With r2SCAN, we obtain for hexagonal ZrCu2Sn (10-10) (P6_3/mmc) (11.1 Å thick film) a density of states within about 0.2 eV of the Fermi energy of 0.351 states/eV per atom.
Calculations on the (010) surface of In3Al2P5 (C2/m) (7.5 Å film) with PBEsol yield a density of states within about 0.2 eV of the Fermi energy of 0.296 states/eV per atom.
With r2SCAN, we obtain for monoclinic Cs4PtO4 (010) (C2/m) (13.2 Å thick film) a density of states within about 0.2 eV of the Fermi energy of 1.148 states/eV per atom.
Calculations on the (110) surface of HfPd2Ag (P4/mmm) (7.2 Å film) with LDA (remark: doubtful) yield a density of states within about 0.2 eV of the Fermi energy of 0.435 states/eV per atom.
Calculations on Sr3ZnIn (Cmcm) with PBEsol yield a density of states within about 0.2 eV of the Fermi energy of 0.627 states/eV per atom, a Voigt–Reuss–Hill shear modulus of 16.18 GPa, a Hill Young's modulus EH of 39.20 GPa, a Poisson's ratio (Hill) of 0.212, a polycrystalline longitudinal elastic wave velocity vl of 3.218 km s⁻¹ and a vt (polycrystal) of 1.946 km s⁻¹.
Calculations on tetragonal CrIr2Rh (100) (I4/mmm) (7.5 Å thick film) with r2SCAN yield a density of states within about 0.2 eV of the Fermi energy of 1.181 states/eV per atom, a DOS spin polarization near EF of 15.63 % and a maximum local spin moment of 3.127 Bohr magnetons.
With PBEsol, we obtain for the (100) surface of V5Au (Cmmm) (4.4 Å film) a density of states within about 0.2 eV of the Fermi energy of 1.309 states/eV per atom.
With AM05, we obtain for orthorhombic MgNiO3 (100) (Pnma) (10.2 Å thick film) a density of states within about 0.2 eV of the Fermi energy of 0.489 states/eV per atom.
Calculations on the (001) surface of DyNiIn2 (Cmcm) (3.7 Å film) with WC yield a density of states within about 0.2 eV of the Fermi energy of 5.192 states/eV per atom, a DOS spin polarization near EF of -77.44 % and a maximum local spin moment of 4.577 Bohr magnetons.
Calculations on the (100) surface of Ba4Sr4Ca5 (I4/m) (7.4 Å film) with r2SCAN yield a density of states within about 0.2 eV of the Fermi energy of 1.406 states/eV per atom.
With r²SCAN+rVV10, we obtain for monoclinic Y3Pt2Ni (100) (P2_1/m) (10.9 Å thick film) a density of states within about 0.2 eV of the Fermi energy of 0.686 states/eV per atom.
Calculations on trigonal LaScPd2Ga2 (10-10) (P-3m1) (11.5 Å thick film) with HSE06 (remark: doubtful) yield a density of states within about 0.2 eV of the Fermi energy of 0.568 states/eV per atom.
Calculations on monoclinic Y5HfN6 (010) (C2/m) (10.1 Å thick film) with r2SCAN yield a density of states within about 0.2 eV of the Fermi energy of 0.245 states/eV per atom.
With PBEsol, we obtain for cubic CaYAuGe (F-43m) a density of states within about 0.2 eV of the Fermi energy of 0.337 states/eV per atom and a mean carrier speed at the Fermi energy of 4.576 10⁵ m/s.
With optB86b-vdW, we obtain for the (110) surface of HgTl (Pm-3m) (8.0 Å film) a density of states within about 0.2 eV of the Fermi energy of 0.541 states/eV per atom.
With r2SCAN, we obtain for tetragonal SrNiSiN (100) (P4/nmm) (3.7 Å thick film) a density of states within about 0.2 eV of the Fermi energy of 0.238 states/eV per atom.
With HSE06, we obtain for monoclinic RuTlOCl4 (C2/m) a density of states within about 0.2 eV of the Fermi energy of 0.276 states/eV per atom.
With HSEsol, we obtain for the (100) surface of ScTiP (P4/nmm) (13.0 Å film) a density of states within about 0.2 eV of the Fermi energy of 0.731 states/eV per atom.
With r²SCAN+SOC, we obtain for orthorhombic Ta4Pd (Fmmm) a density of states within about 0.2 eV of the Fermi energy of 0.971 states/eV per atom.
Calculations on the (10-10) surface of Ta2RuAl3 (P63/mmc) (13.3 Å film) with optB88-vdW yield a density of states within about 0.2 eV of the Fermi energy of 0.639 states/eV per atom.
With rMS-RPBEl, we obtain for monoclinic Pt7Sn3 (C2/m) a density of states within about 0.2 eV of the Fermi energy of 0.251 states/eV per atom.
Calculations on monoclinic Ag5Zn2Ga4 (100) (C2/m) (9.2 Å thick film) with r2SCAN yield a density of states within about 0.2 eV of the Fermi energy of 0.378 states/eV per atom.
With MS-PBEl, we obtain for the (11-20) surface of Zr4InC2S (P-6m2) (8.4 Å film) a density of states within about 0.2 eV of the Fermi energy of 0.591 states/eV per atom.
Calculations on orthorhombic TaRu (010) (Cmmm) (10.1 Å thick film) with v2-sregTM yield a density of states within about 0.2 eV of the Fermi energy of 0.853 states/eV per atom.